Computed values

crystal  space group  theory  volume [Å³/atom]
AgHfS2  R3m  SevenNet-l3i5 (machine-learned potential)  19.5